Calculated properties

| Crystal | Case | Theory | Result |
|---|---|---|---|
| rock salt Al0.75Sc0.25N with Ca on 2.08% of the cation sites and Si on 2.08% of the cation sites | stress-free, one quasi-random Al34Sc12SiCaN48 cell | r2SCAN+rVV10 | mean net Bader charge of Al 2.53 e; mean net Bader charge of Sc 1.89 e; mean net Bader charge of Ca 1.36 e; mean net Bader charge of Si 3.10 e; mean net Bader charge of N -2.35 e |
| (Zn, Ge) co-doped layered hexagonal AlN with 25% Zn and 25% Ge on the cation sites, layers held flat | zero external stress, random alloy modelled by one Al24Zn12Ge12N48 SQS | r2SCAN+rVV10 | mean net Bader charge of Al 2.52 e; mean net Bader charge of Zn 1.16 e; mean net Bader charge of Ge 2.11 e; mean net Bader charge of N -2.08 e |
| (Mg, Zr) co-doped layered hexagonal Al0.75Sc0.25N with 2.08% Mg and 2.08% Zr on the cation sites, layers held flat | zero external stress, random alloy modelled by one Al34Sc12ZrMgN48 SQS | r2SCAN+rVV10 | mean net Bader charge of Al 2.51 e; mean net Bader charge of Sc 1.88 e; mean net Bader charge of Mg 1.70 e; mean net Bader charge of Zr 2.34 e; mean net Bader charge of N -2.33 e |
| layered hexagonal (held flat) AlN with Mg on 16.7% of the cation sites and Si on 16.7% of the cation sites | clamped to the wurtzite phase's (0001) plane at +2% biaxial strain, one quasi-random Al32Mg8Si8N48 cell | r2SCAN+rVV10 | mean net Bader charge of Al 2.53 e; mean net Bader charge of Mg 1.70 e; mean net Bader charge of Si 3.17 e; mean net Bader charge of N -2.50 e |
| layered hexagonal Al0.75Sc0.25N, held flat, with Si substituted on 6.25% of cation sites and 2.08% of cation sites left vacant for charge compensation | wz (0001) in-plane lattice, ε_∥ = -1%, 1 SQS, Al32Sc12Si3N48 | r2SCAN+rVV10 | mean net Bader charge of Al 2.52 e; mean net Bader charge of Sc 1.85 e; mean net Bader charge of Si 3.16 e; mean net Bader charge of N -2.34 e |
| Zn/Sn co-doped rocksalt AlN with 25% Zn and 25% Sn on the cation sites | zero external stress, random alloy modelled by one Al24Zn12Sn12N48 SQS | r2SCAN+rVV10 | mean net Bader charge of Al 2.52 e; mean net Bader charge of Sn 2.23 e; mean net Bader charge of Zn 1.19 e; mean net Bader charge of N -2.12 e |
| tetragonal (P42/nmc) ZrO2 with Al on 12.5% of the cation sites and charge-compensating vacancies on 3.12% of the O sites, the dopants clustered on neighbouring sites | σ = 0, Zr28Al4O62 supercell | r2SCAN+rVV10 | mean net Bader charge of Al 2.59 e; mean net Bader charge of Zr 2.69 e; mean net Bader charge of O -1.38 e |
| zinc blende Al0.67Sc0.33N with Mg on 8.33% of the cation sites and Si on 8.33% of the cation sites | stress-free, one quasi-random Al24Sc16Si4Mg4N48 cell | r2SCAN+rVV10 | mean net Bader charge of Al 2.48 e; mean net Bader charge of Sc 1.86 e; mean net Bader charge of Mg 1.69 e; mean net Bader charge of Si 3.12 e; mean net Bader charge of N -2.26 e |